First-principles data

* InCuPdCo (F4̄3m): LDA energy of formation -0.01 eV/atom
* LaMg₇ (P4/mmm), +2% (001) biaxial strain: GGA-PBEsol lowest optical phonon at the zone centre (negative if imaginary) 51.94 cm⁻¹
* NaCuO2 (Cmcm): PBE+D3 (remark: doubtful: it includes the strain energy of another functional's geometry) energy of formation -0.98 eV/atom
* PbSi₂CGe₂ (P3m1): GGA-PBEsol density of states within about 0.2 eV of the Fermi level 0.280 states/eV per atom
* NbNa₃Se₄ (I4̄3m): GGA-PBEsol calculated band gap 1.25 eV
* CrK₃F₇ (P4/mbm), +3% uniaxial deformation along [100]: GGA-PBE net moment 0.18 μB/atom
* NiCoRuSi₆ (P3m1), under an applied pressure of 1.5 GPa: GGA-PBE volume 13.6 Å³/atom
* rutile TiO₂ (P4₂/mnm), +0.75% shear deformation between [100] and [001]: GFN1-xTB (tight binding) mean electron mass 1.15 m_e; vs observed: unstrained TiO2 (anatase, I41/amd): electron mass = 1 m_e (smallest effective mass, slightly oxygen-deficient)
* Cd3SSeTe (P3m1): r²SCAN hole mass (harmonic mean over directions) 0.240 m_e
* LiNbO3-type FeTiO₃, +0.8% uniaxial deformation along [0001]: GGA-PBE largest spin moment on one atom 3.287 μB, energy relative to the unstrained cell 0.387 meV/atom, uniaxial stress, positive in tension 1.306 GPa; vs observed: unstrained FeTiO3 (R-3): ordered moment = 4 μB (for Fe, approximate, neutron diffraction)
* Mo₂WTaC₄ (P6̄m2): GGA-PBEsol volume 12.1 Å³/atom
* Al₂B₂N₃P (Pmm2): rev-vdW-DF2 calculated smallest direct gap 2.018 eV